| compound | space group | case | method | remark | result |
|---|---|---|---|---|---|
| Mg1 O1 | Fm-3m | vanadium on the Mg site, overall spin moment 0 μB when the defect charge is +3, 1 μB when it is +2 | DD-r²SCAN | - | transition level above valence band (+3/+2) 0.93 eV; transition level below conduction band (+3/+2) 7.69 eV |
| Ta3N5 | Cmcm | interstitial Pt | G₀W₀@r²SCAN + r²SCAN relaxation energies | a lower state may be missing; spin-orbit coupling matters here, and is left out; less sure for a partly filled d or f shell; not converged with the cell's size; not checked against measurements | transition level above valence band (+2/0) 1.27 eV |
| α-quartz SiO2 | - | Li_i–N_O pair, most stable geometry for each charge state | DD-r²SCAN | not checked against measurements | transition level above valence band (+1/0) 4.17 eV; pressure coefficient of the transition level's height above the valence band (+1/0) 26 meV/GPa; pressure coefficient of the transition level's depth below the conduction band (+1/0) 103 meV/GPa |
| tetragonal PbTiO3 | - | vanadium on the Ti site | DD-RSH-CAM | less sure for a partly filled d or f shell; this method missed its lab check | transition level above valence band (+1/0) 0.71 eV; transition level below conduction band (+1/0) 3.15 eV; transition level above valence band (0/-1) 2.16 eV; transition level below conduction band (0/-1) 1.70 eV |
| MgAl2O4 spinel | - | Ar_i | HSE06 | a lower state may be missing; the carriers may be the host's own; a charge may not be stable; the host's gap may be too narrow; this method missed its lab check | transition level above valence band (+2/+1) 2.68 eV; transition level below conduction band (+2/+1) 4.50 eV |
| an adatom of Ti on free-standing monolayer MoS2 (2H) under 2% biaxial compression | - | - | r²SCAN+rVV10 with spin–orbit coupling | the same atoms are lower as another defect; such values missed their lab check | transition level above valence band (+1/0) 1.11 eV; transition level below conduction band (+1/0) 0.81 eV; transition level relative to the vacuum level (+1/0) -4.92 eV; transition level above valence band (0/-1) 2.00 eV; transition level below conduction band (0/-1) -0.08 eV; transition level relative to the vacuum level (0/-1) -4.03 eV |
| 4H-SiC | - | Vac_Si–N_C pair, C_h–Si_k site pair, total magnetization 1 μ_B (q = 0) and 2 μ_B (q = -1) | HISS | may be a broken-symmetry spin state; this method missed its lab check | transition level above valence band (0/-1) 1.93 eV; transition level below conduction band (0/-1) 1.75 eV |
| ordered AlSb0.75As0.25 | P-43m | Sn_Sb, alloy with an ordered atomic arrangement | HSE06 | spin-orbit coupling matters here, and is left out; not converged with the cell's size; not checked against measurements | transition level above valence band (0/-1) 0.36 eV; transition level below conduction band (0/-1) 1.06 eV |
| β-Si3N4 | P63/m | Ta_i, overall spin moment 2 μB when the defect charge is +1, 1 μB when it is 0 | r2SCAN | this method missed its lab check | transition level above valence band (+1/0) 3.03 eV; transition level below conduction band (+1/0) 1.96 eV |
| O4 Sn1 Zn2 | P4122 | Ga_Sn | DD-RSH-CAM | the host's gap may be too wide; this method missed its lab check | transition level above valence band (+1/-1) 2.03 eV; transition level below conduction band (+1/-1) 2.75 eV |
| zincblende ZnS | - | Vac_S, overall spin moment 1 μB when the defect charge is -1, 0 μB when it is -2 | r2SCAN | this method missed its lab check | transition level above valence band (-1/-2) 2.55 eV; transition level below conduction band (-1/-2) 0.16 eV |
| ordered Hf0.5Zr0.5O2 | Pc | Ta_Hf–Sr_Hf pair, atomically ordered alloy, global-minimum geometry for each charge state q | HSE06 | its two charges lie on unlike sites or axes; not checked against measurements | transition level above valence band (-1/-2) 5.04 eV; pressure coefficient of the transition level's height above the valence band (-1/-2) 16 meV/GPa; pressure coefficient of the transition level's depth below the conduction band (-1/-2) -6 meV/GPa |